Crystal & Space group & Theory & Optical absorption per unit volume of a small spherical particle in water between 400 and 700 nm [μm²/μm³] & Optical absorption per unit volume of a small spherical particle in water between 700 and 1350 nm [μm²/μm³] \\
\hline
Pd8AgZn2 & C2/m & r²SCAN & 19 & 4.1 \\